Calculated properties

## TlInS2 (space group R-3m)
G₀W₀@r²SCAN (with r²SCAN's spin-orbit coupling added) results
calculated offset of the smallest direct gap above the band gap in G0W0 with SOC: 0.55 eV

## ZrCuSiAs (space group P4/nmm)
r²SCAN results
formation energy per atom: -0.7 eV/atom

## cubic CoS<sub>2</sub> (100)/cubic Co<sub>2</sub>FeAl (100) interface
r²SCAN+rVV10 results
work of interfacial separation: 2.83 J/m2
shortest interatomic distance across the interface: 2.12 Å
contact potential difference: 0.730 eV

## orthorhombic P<sub>2</sub>O<sub>5</sub> (100) on a cubic Rb<sub>2</sub>Te (110) substrate
r²SCAN+rVV10 with HSE06 band edges results
valence band lineup (P<sub>2</sub>O<sub>5</sub> measured from Rb<sub>2</sub>Te): -6.36 eV
conduction band lineup (P<sub>2</sub>O<sub>5</sub> measured from Rb<sub>2</sub>Te): -1.27 eV

## trigonal Mg<sub>3</sub>Sb<sub>2</sub> (10-11) on an orthorhombic Zn<sub>2</sub>SnO<sub>4</sub> (001) [spinel (100)] substrate
r²SCAN+rVV10 with HSE06 band edges results
valence band lineup (Mg<sub>3</sub>Sb<sub>2</sub> measured from Zn<sub>2</sub>SnO<sub>4</sub>): 3.01 eV
conduction band lineup (Mg<sub>3</sub>Sb<sub>2</sub> measured from Zn<sub>2</sub>SnO<sub>4</sub>): 0.716 eV

## cubic TbHg (111)/tetragonal NaMgAs (001) interface
r²SCAN+rVV10 results
remark: this method failed a lab check: work of separation
work of interfacial separation: 0.966 J/m2

## a-Al<sub>0.5</sub>La<sub>0.5</sub>O<sub>0.91</sub>N<sub>0.39</sub>/GaN
dielectric-dependent PBE0 results
remark: a learned potential made the glass
calculated band gap of the dielectric: 4.23 eV

## tetragonal Sn (110)/hexagonal NbSi<sub>2</sub> (0001) interface, lattice match 4
r²SCAN+rVV10 results
work of interfacial separation: 2.11 J/m2
shortest interatomic distance across the interface: 2.69 Å
contact potential difference: 0.448 eV